Calculated properties

Q: What does DFT (r2SCAN) give for the 99Ru Mössbauer spectrum of La₂RuCu₃Sn₄ (P4̄m2, No. 115)?
A: The isomer shift against Ru metal (Ru) is -0.48 mm/s, the quadrupole coupling (Ru) is -0.52 mm/s, the field gradient Vzz (Ru) is -6.69 ×10²¹ V/m² and the field gradient's asymmetry (Ru) is 0.00.